Simulation summary

We ran SevenNet-l3i5 (machine-learned potential) on monoclinic Ag$_{2}$Zn$_{2}$F$_{7}$ (space group C2/m, monoclinic) (remark: doubtful: it relaxed to a cell whose proportions differ from the given one's by over 8%) and found that its Voigt–Reuss–Hill shear modulus is 5.78 GPa, its modulus of elasticity (Hill average) is 16.35 GPa, its ν (Hill average) is 0.415, its longitudinal acoustic velocity (polycrystalline average) is 3.079 km s⁻¹, its aggregate shear-wave velocity V$_{S}$ is 1.172 km s⁻¹ and its Debye temperature from elastic constants is 153.3 K.
When orthorhombic Cs$_{2}$YbBrCl$_{3}$ (space group Cmmm, orthorhombic) is calculated with DFT (PBEsol), the Voigt–Reuss–Hill shear modulus is 9.44 GPa, the modulus of elasticity (Hill average) is 24.56 GPa, the highest Γ-point phonon frequency of the simulation cell is 281.2 cm⁻¹, the ΔE relative to the Immm configuration is -30.93 meV atom⁻¹, the ν (Hill average) is 0.301 and the longitudinal acoustic velocity (polycrystalline average) is 2.783 km s⁻¹.
When CuNi2VS4 (space group P-42m) is calculated with PET-OMat-S (machine-learned potential), the Voigt–Reuss–Hill shear modulus is 21.52 GPa, the modulus of elasticity (Hill average) is 55.02 GPa, the elastic stiffness constant C$_{11}$ is 91.12 GPa, the elastic stiffness constant C$_{12}$ is 18.51 GPa, the elastic stiffness constant C$_{13}$ is 16.71 GPa and the elastic stiffness constant C$_{33}$ is 86.14 GPa.
We ran DFT (PBEsol) on orthorhombic HfFeH (space group Pmma, orthorhombic) and found that its Voigt–Reuss–Hill shear modulus is 73.91 GPa, its modulus of elasticity (Hill average) is 194.0 GPa, its ν (Hill average) is 0.313, its longitudinal acoustic velocity (polycrystalline average) is 4.757 km s⁻¹, its aggregate shear-wave velocity V$_{S}$ is 2.483 km s⁻¹ and its Debye temperature from elastic constants is 373.4 K.
We ran r2SCAN meta-GGA on trigonal Cd$_{6}$TeS$_{5}$ (space group P31m, trigonal) and found that its Voigt–Reuss–Hill shear modulus is 16.22 GPa, its modulus of elasticity (Hill average) is 44.41 GPa, its elastic stiffness constant C$_{11}$ is 79.25 GPa, its elastic stiffness constant C$_{12}$ is 47.91 GPa and its elastic stiffness constant C$_{13}$ is 41.46 GPa.
When rhombohedral Ta$_{6}$Pt$_{7}$ (space group R$\bar{3}$m, rhombohedral) is calculated with PET-OMat-S (machine-learned potential), the Voigt–Reuss–Hill shear modulus is 55.00 GPa, the modulus of elasticity (Hill average) is 153.1 GPa, the elastic stiffness constant C$_{11}$ is 408.4 GPa, the elastic stiffness constant C$_{12}$ is 181.9 GPa, the elastic stiffness constant C$_{13}$ is 126.0 GPa and the elastic stiffness constant C$_{33}$ is 433.7 GPa.
We ran r2SCAN meta-GGA on tetragonal LaVS$_{4}$ (space group I4$_{1}$/a, tetragonal) and found that its Voigt–Reuss–Hill shear modulus is 17.04 GPa, its modulus of elasticity (Hill average) is 47.00 GPa, its elastic stiffness constant C$_{11}$ is 92.95 GPa, its elastic stiffness constant C$_{12}$ is 53.67 GPa and its elastic stiffness constant C$_{13}$ is 51.26 GPa.
We ran Stillinger-Weber (force field) on Hg2Cd3SSe4 (space group R3m) and found that its Voigt–Reuss–Hill shear modulus is 26.93 GPa, its modulus of elasticity (Hill average) is 69.52 GPa, its elastic stiffness constant C$_{11}$ is 95.03 GPa, its elastic stiffness constant C$_{12}$ is 37.65 GPa, its elastic stiffness constant C$_{13}$ is 34.10 GPa and its elastic stiffness constant C$_{33}$ is 96.78 GPa.
When orthorhombic Hg$_{2}$ZnO$_{3}$ (space group Cmc2$_{1}$, orthorhombic) is calculated with SevenNet-l3i5 (machine-learned potential), the Voigt–Reuss–Hill shear modulus is 17.31 GPa, the modulus of elasticity (Hill average) is 49.00 GPa, the ν (Hill average) is 0.415, the longitudinal acoustic velocity (polycrystalline average) is 3.690 km s⁻¹, the aggregate shear-wave velocity V$_{S}$ is 1.405 km s⁻¹ and the Debye temperature from elastic constants is 187.4 K.
We ran PET-OMat-S (machine-learned potential) on cubic MnNi$_{3}$S$_{4}$ (space group P$\bar{4}$3m, cubic) and found that its Voigt–Reuss–Hill shear modulus is 21.90 GPa, its modulus of elasticity (Hill average) is 57.35 GPa, its elastic stiffness constant C$_{11}$ is 95.45 GPa, its elastic stiffness constant C$_{12}$ is 27.40 GPa, its elastic stiffness constant C$_{44}$ is 16.19 GPa and its ν (Hill average) is 0.309.
We ran MACE-MPA-0 (machine-learned potential) on tetragonal Ni$_{2}$AgPb (space group P4/mmm, tetragonal) and found that its Voigt–Reuss–Hill shear modulus is 32.39 GPa, its modulus of elasticity (Hill average) is 87.73 GPa, its highest Γ-point phonon frequency of the simulation cell is 167.1 cm⁻¹, its ΔE relative to I4/mmm is 20.22 meV atom⁻¹, its ν (Hill average) is 0.354 and its longitudinal acoustic velocity (polycrystalline average) is 3.546 km s⁻¹.
When tetragonal Y$_{4}$AuZn (space group P4/mmm, tetragonal) is calculated with MACE-MPA-0 (machine-learned potential), the Voigt–Reuss–Hill shear modulus is 25.29 GPa, the modulus of elasticity (Hill average) is 65.38 GPa, the elastic stiffness constant C$_{11}$ is 86.13 GPa, the elastic stiffness constant C$_{12}$ is 32.56 GPa, the elastic stiffness constant C$_{13}$ is 40.61 GPa and the elastic stiffness constant C$_{33}$ is 72.98 GPa.
When Hg6S3SeTe2 (space group Cm) is calculated with Stillinger-Weber (force field), the Voigt–Reuss–Hill shear modulus is 18.27 GPa, the modulus of elasticity (Hill average) is 49.29 GPa, the ν (Hill average) is 0.349, the longitudinal acoustic velocity (polycrystalline average) is 3.135 km s⁻¹, the aggregate shear-wave velocity V$_{S}$ is 1.510 km s⁻¹ and the Debye temperature from elastic constants is 166.0 K.
We ran PET-OMat-S (machine-learned potential) on rhombohedral Ru$_{3}$Cu$_{4}$ (space group R3m, rhombohedral) and found that its Voigt–Reuss–Hill shear modulus is 81.87 GPa, its modulus of elasticity (Hill average) is 214.6 GPa, its elastic stiffness constant C$_{11}$ is 341.8 GPa, its elastic stiffness constant C$_{12}$ is 136.1 GPa, its elastic stiffness constant C$_{13}$ is 112.9 GPa and its elastic stiffness constant C$_{33}$ is 298.0 GPa.
When orthorhombic V$_{2}$WSi$_{6}$ (space group C222, orthorhombic) is calculated with MACE-MPA-0 (machine-learned potential), the Voigt–Reuss–Hill shear modulus is 166.4 GPa, the modulus of elasticity (Hill average) is 410.4 GPa, the ν (Hill average) is 0.233, the longitudinal acoustic velocity (polycrystalline average) is 8.576 km s⁻¹, the aggregate shear-wave velocity V$_{S}$ is 5.062 km s⁻¹ and the Debye temperature from elastic constants is 711.9 K.
We ran PET-OMat-S (machine-learned potential) on monoclinic Zr$_{3}$Ta$_{5}$N$_{6}$ (space group C2/m, monoclinic) (on the lattice of Ta5Nb3N6) and found that its Voigt–Reuss–Hill shear modulus is 152.5 GPa, its modulus of elasticity (Hill average) is 393.3 GPa, its ν (Hill average) is 0.290, its longitudinal acoustic velocity (polycrystalline average) is 6.443 km s⁻¹, its aggregate shear-wave velocity V$_{S}$ is 3.505 km s⁻¹ and its Debye temperature from elastic constants is 507.5 K.
When monoclinic SnHfBr$_{6}$ (space group C2/m, monoclinic) is calculated with PET-OMat-S+D3(BJ) (machine-learned potential), the Voigt–Reuss–Hill shear modulus is 9.18 GPa, the modulus of elasticity (Hill average) is 23.42 GPa and the ν (Hill average) is 0.276.
We ran DFT (PBEsol) on tetragonal MoZn$_{4}$Cd$_{2}$ (space group I4/mmm, tetragonal) and found that its Voigt–Reuss–Hill shear modulus is 47.17 GPa, its modulus of elasticity (Hill average) is 122.2 GPa, its elastic stiffness constant C$_{11}$ is 178.0 GPa, its elastic stiffness constant C$_{12}$ is 40.02 GPa, its elastic stiffness constant C$_{13}$ is 81.22 GPa and its elastic stiffness constant C$_{33}$ is 135.8 GPa.
When triclinic C$_{12}$H$_{14}$N$_{4}$O$_{6}$Hg (space group P$\bar{1}$, triclinic) is calculated with rVV10, the Voigt–Reuss–Hill shear modulus is 6.44 GPa, the modulus of elasticity (Hill average) is 17.11 GPa and the ν (Hill average) is 0.328.
We ran PET-OMAD-S (machine-learned potential) on monoclinic Ag$_{2}$InSeS$_{2}$ (space group Cc, monoclinic) and found that its Voigt–Reuss–Hill shear modulus is 9.02 GPa, its modulus of elasticity (Hill average) is 25.77 GPa, its ν (Hill average) is 0.428, its longitudinal acoustic velocity (polycrystalline average) is 3.635 km s⁻¹, its aggregate shear-wave velocity V$_{S}$ is 1.290 km s⁻¹ and its Debye temperature from elastic constants is 150.9 K.
When Y2MnZrS6 (space group R3) is calculated with PET-OMat-S (machine-learned potential), the Voigt–Reuss–Hill shear modulus is 23.02 GPa, the modulus of elasticity (Hill average) is 61.73 GPa, the elastic stiffness constant C$_{11}$ is 100.8 GPa, the elastic stiffness constant C$_{12}$ is 61.11 GPa, the elastic stiffness constant C$_{13}$ is 44.41 GPa and the elastic stiffness constant C$_{33}$ is 86.51 GPa.
We ran rVV10 on Sc2CF2 (space group P-3m1) and found that its Voigt–Reuss–Hill shear modulus is 58.99 GPa, its modulus of elasticity (Hill average) is 142.5 GPa, its elastic stiffness constant C$_{11}$ is 255.4 GPa, its elastic stiffness constant C$_{12}$ is 73.12 GPa and its elastic stiffness constant C$_{13}$ is 56.77 GPa.
We ran SevenNet-l3i5 (machine-learned potential) on RhNaF₆ (space group R-3, rhombohedral) and found that its Voigt–Reuss–Hill shear modulus is 7.65 GPa, its modulus of elasticity (Hill average) is 18.01 GPa, its elastic stiffness constant C$_{11}$ is 15.94 GPa, its elastic stiffness constant C$_{12}$ is -0.55 GPa, its elastic stiffness constant C$_{13}$ is 9.51 GPa and its elastic stiffness constant C$_{33}$ is 30.66 GPa.
We ran PET-OMat-S (machine-learned potential) on Sc4Pd3In (space group R-3m) and found that its Voigt–Reuss–Hill shear modulus is 26.44 GPa, its modulus of elasticity (Hill average) is 72.65 GPa, its elastic stiffness constant C$_{11}$ is 137.4 GPa, its elastic stiffness constant C$_{12}$ is 81.95 GPa, its elastic stiffness constant C$_{13}$ is 68.52 GPa and its elastic stiffness constant C$_{33}$ is 151.6 GPa.